Computed values

orthorhombic Ba2Sr2PbTe5 (No. 38) / r2SCAN meta-GGA / directionally averaged hole effective mass (harmonic mean) 0.463 m_0 / excess enthalpy over a mechanical mixture of I4/mmm Sr4PbTe5 and I4/mmm Ba4PbTe5 15.05 meV/atom
monoclinic Lu2Ge2O7 (No. 12) / vdW-DF2 / directionally averaged hole effective mass (harmonic mean) 2.977 m_0
hexagonal KPb2C2O6F (No. 194), two-dimensional structure, 1L / TASK / directionally averaged hole effective mass (harmonic mean) 2.115 m_0
triclinic Ba2CaB2Se5S (No. 1) / DFT (PBEsol) / directionally averaged hole effective mass (harmonic mean) 0.591 m_0 / excess enthalpy over a mechanical mixture of C2/m Ba2CaB2S6 and C2/m Ba2CaB2Se6 1.324 meV/atom
monoclinic CuSO4 (No. 11), two-dimensional structure, 1L / HSE06+D3(BJ) (remark: not the ground state; doubtful) / directionally averaged hole effective mass (harmonic mean) 2.263 m_0
tetragonal Cu2HgSiS4 (No. 121) / DFT (PBEsol) / directionally averaged hole effective mass (harmonic mean) 0.332 m_0 / Voigt–Reuss–Hill shear modulus 30.22 GPa / VRH Young's modulus 81.02 GPa / c11 112.1 GPa / c12 74.74 GPa / c13 71.02 GPa
HfSnPtS6 (P312) / rVV10 / directionally averaged hole effective mass (harmonic mean) 0.739 m_0 / c11 72.55 GPa / c12 74.36 GPa / c13 16.25 GPa / c33 32.54 GPa
trigonal MgCd2Zn3O6 (No. 157) / DFT (PBEsol) / directionally averaged hole effective mass (harmonic mean) 0.411 m_0
monoclinic Rb2Li4Ac2BiSb3 (No. 8) / DFT (PBEsol) / directionally averaged hole effective mass (harmonic mean) 0.253 m_0 / Voigt–Reuss–Hill shear modulus 19.11 GPa / VRH Young's modulus 45.51 GPa / maximum phonon frequency at Γ (simulation cell) 350.5 cm^-1 / excess enthalpy over a mechanical mixture of P-3m1 RbLi2AcBi2 and P-3m1 RbLi2AcSb2 0.713 meV/atom / isotropic Poisson ratio (VRH) 0.191
monoclinic MgSb2F8 (No. 12) / SCAN (remark: doubtful) / directionally averaged hole effective mass (harmonic mean) 3.210 m_0
tetragonal BeZnGe2As4 (No. 82) / GAM / directionally averaged hole effective mass (harmonic mean) 0.102 m_0
Ga2NbPO8 (P-4) / r2SCAN meta-GGA (remark: doubtful) / directionally averaged hole effective mass (harmonic mean) 5.305 m_0
orthorhombic Mg2ZnHgSe2Te2 (No. 38) / DFT-LDA / directionally averaged hole effective mass (harmonic mean) 0.212 m_0
orthorhombic BeZnS2 (No. 26) / r²SCAN+D3(BJ) / directionally averaged hole effective mass (harmonic mean) 0.607 m_0
Ba2CN2BrCl (P1) / r2SCAN meta-GGA (remark: doubtful) / directionally averaged hole effective mass (harmonic mean) 7.038 m_0
C3NH5Br (P-1), sheet, 1 layer / HSE06+D3 (remark: doubtful) / directionally averaged hole effective mass (harmonic mean) 2.985 m_0